{"compound": "MgSiO3", "space_group": "Imm2", "system": "neutral O vacancy (site 4 of 4), 30-atom cell, from the pure elements", "method": "LDA", "remark": "doubtful: it includes the strain energy of another functional's geometry", "formation energy E_f [eV]": 6.88}
{"compound": "Fe3Co3Ga2", "space_group": "Pmmm", "system": "neutral Ga-on-Fe antisite (next to 6 Co and 2 Fe), 32-atom supercell, elemental reference states", "method": "N12", "remark": "doubtful: it includes the strain energy of another functional's geometry", "formation energy E_f [eV]": -0.89}
{"compound": "In3AlAs3Sb", "space_group": "Pm", "system": "neutral Al-on-In antisite (next to 4 As), 32-atom supercell, elemental reference states", "method": "PBEsol", "formation energy E_f [eV]": -0.33}
{"compound": "Se2S", "space_group": "P2_1", "system": "neutral S-on-Se antisite (site 1 of 2), 48-atom supercell, S-rich conditions", "method": "r2SCAN+D3(BJ)", "formation energy E_f [eV]": -0.08}
{"compound": "In5AsSb4", "space_group": "Cm", "system": "neutral Sb vacancy (site 1 of 2), 30-atom supercell, elemental reference states", "method": "PBEsol", "formation energy E_f [eV]": 2.20}
{"compound": "Cs2KCrBr6", "space_group": "Fm-3m", "system": "neutral F interstitial defect, 30-atom supercell, elemental reference states", "method": "r2SCAN", "formation energy E_f [eV]": -1.48}
{"compound": "FePt3Ni2", "space_group": "Cmmm", "system": "neutral Ni vacancy (site 2 of 3), 36-atom cell, from the pure elements", "method": "HSE06", "remark": "doubtful: it includes the strain energy of another functional's geometry", "formation energy E_f [eV]": 0.96}
{"compound": "Pt5SSe8Te", "space_group": "P3m1", "system": "neutral Pt vacancy (site 1 of 5), 45-atom supercell, elemental reference states", "method": "optB88-vdW", "remark": "doubtful: it includes the strain energy of another functional's geometry", "formation energy E_f [eV]": 2.36}
{"compound": "HfNi2As2", "space_group": "P-3m1", "system": "neutral Hf-on-Ni antisite, 30-atom supercell, elemental reference states", "method": "PET-OMat-S (machine-learned potential)", "formation energy E_f [eV]": 0.29}
{"compound": "Ta2CN", "space_group": "P-3m1", "system": "neutral C vacancy, 32-atom cell, from the pure elements", "method": "optB88-vdW", "remark": "doubtful: it includes the strain energy of another functional's geometry", "formation energy E_f [eV]": 1.74}
{"compound": "NbOsSb", "space_group": "F-43m", "system": "neutral Os-on-Sb antisite, 24-atom supercell, elemental reference states", "method": "LAK", "remark": "doubtful: it includes the strain energy of another functional's geometry", "formation energy E_f [eV]": 3.33}
{"compound": "Mg2Ni3In", "space_group": "P6_3/mmc", "system": "neutral In vacancy, 36-atom supercell, elemental reference states", "method": "r2SCAN", "formation energy E_f [eV]": 2.13}
{"compound": "In5AlN6", "space_group": "P3m1", "system": "neutral Al-on-In antisite (site 4 of 5), 36-atom cell, from the pure elements", "method": "PBEsol", "formation energy E_f [eV]": -2.76}
{"compound": "BiSb3SeTe5", "system": "neutral Bi-on-Te antisite (site 3 of 5) in a sheet, 20-atom supercell, elemental reference states", "method": "PBEsol", "formation energy E_f [eV]": 1.26}
{"compound": "HgZn2SSe2", "space_group": "Pm", "system": "neutral Zn vacancy (site 1 of 4), 24-atom supercell, elemental reference states", "method": "r2SCAN+rVV10", "formation energy E_f [eV]": 3.39}
{"compound": "Y3Fe8Ni", "space_group": "R-3m", "system": "neutral Fe vacancy (6-fold site), 36-atom cell, from the pure elements", "method": "PBEsol", "formation energy E_f [eV]": 1.55}